Simulation summary

When PdSe (space group P4_2/m) (-3.6% uniaxial strain along [110], other dimensions held) is calculated with r²SCAN, the density of states within about 0.4 eV of the Fermi energy is 0.140 states/eV per atom.
When HfReS2Se2 (space group P3m1) is calculated with DFT-LDA, the density of states within about 0.4 eV of the Fermi energy is 0.457 states/eV per atom.
We ran GGA-PBEsol on ordered Hf0.5Ti0.5WO4 (space group P2/m) (-1.2% biaxial strain in the (001) plane) and found that its density of states within about 0.4 eV of the Fermi energy is 0.503 states/eV per atom, its E_strained − E_unstrained is 2.578 meV/atom and its average of the two in-plane principal stresses (tension taken as positive) is -2.904 GPa.
When ordered TaW1.5Mo0.5N3 (space group P3m1) (+1% biaxial strain in the (11-20) plane) is calculated with GGA-PBE, the density of states within about 0.4 eV of the Fermi energy is 0.638 states/eV per atom, the E_strained − E_unstrained is 2.802 meV/atom and the average of the two in-plane principal stresses (tension taken as positive) is 3.789 GPa.
We ran GGA-PBEsol on Cr4AlN3 (space group P63/mmc) (on the lattice of Ti4AlN3) and found that its density of states within about 0.4 eV of the Fermi energy is 0.807 states/eV per atom, its spin polarization around the Fermi energy is 45.52 % and its maximum local spin moment is 2.371 μB.
We ran DFT-LDA on BaMnSO2 (space group P4/mmm) (remark: doubtful: the average over energy may be far from the value at the Fermi level itself, and can even change the other way) and found that its density of states within about 0.4 eV of the Fermi energy is 0.407 states/eV per atom.
When HfPd3 (space group R-3m) is calculated with GGA-PBEsol, the density of states within about 0.4 eV of the Fermi energy is 0.203 states/eV per atom.
We ran r²SCAN on AuGaTe2 (space group P-6m2) and found that its density of states within about 0.4 eV of the Fermi energy is 0.460 states/eV per atom.
We ran GGA-PBE on HfTaNb4N6 (space group P3m1) and found that its density of states within about 0.4 eV of the Fermi energy is 0.444 states/eV per atom.
We ran AM05+U on WTi3O8 (space group C2/m) and found that its density of states within about 0.4 eV of the Fermi energy is 0.412 states/eV per atom, its spin polarization around the Fermi energy is 31.46 % and its maximum local spin moment is 0.714 μB.
When NbRu3O8 (space group Cmmm) (-4.5% uniaxial strain along [100]) is calculated with SCAN, the density of states within about 0.4 eV of the Fermi energy is 0.548 states/eV per atom.
We ran GGA-PBE on TaNbCN (space group Cm) (Cm order with 62% unlike pairs) and found that its density of states within about 0.4 eV of the Fermi energy is 0.504 states/eV per atom and its E − E(Cm order, 75% unlike pairs) is -0.645 meV/atom.
We ran r²SCAN on Hg3Cd3STe5 (space group Pmmm) and found that its density of states within about 0.4 eV of the Fermi energy is 0.315 states/eV per atom.
We ran GGA-PBE on Mn3Ni9Ga4 (space group P4/mmm) (-0.8% biaxial strain in the (001) plane) and found that its density of states within about 0.4 eV of the Fermi energy is 0.598 states/eV per atom, its spin polarization around the Fermi energy is -17.71 %, its maximum local spin moment is 3.364 μB, its E_strained − E_unstrained is 0.608 meV/atom and its average of the two in-plane principal stresses (tension taken as positive) is -1.033 GPa.
We ran GGA-PBE on HfZrTi2Si8 (space group C222) (+3.6% shear strain between [100] and [001]) and found that its density of states within about 0.4 eV of the Fermi energy is 0.353 states/eV per atom, its E_strained − E_unstrained is 6.155 meV/atom and its σ_shear is 3.580 GPa.
We ran GGA-PBE on MoSn3S8 (space group R-3m) (-1.2% biaxial strain in the (11-20) plane) and found that its density of states within about 0.4 eV of the Fermi energy is 0.358 states/eV per atom, its spin polarization around the Fermi energy is 43.17 %, its maximum local spin moment is 1.260 μB, its E_strained − E_unstrained is 2.072 meV/atom and its average of the two in-plane principal stresses (tension taken as positive) is -0.974 GPa.